rev-vdW-DF2//r2SCAN+rVV10 gives Pt(MeCp)Me3 adsorbed on Ge(100)-(2×1), with one Cl on each dimer atom (molecular adsorption, coverage 0.78 nm⁻²) (remark: not checked against measurements) an adsorption energy (negative if bound) of -0.45 eV.
optB88-vdW//rev-vdW-DF2 predicts that MoF6 adsorbed on Mo(321) precovered with 16.2 B per nm² (1.11 nm² cell) (remark: the same calculation in rev-vdW-DF2 missed its lab check on clean surfaces; the search may have missed a lower arrangement of the layer) has an adsorption energy (negative if bound) of -2.25 eV.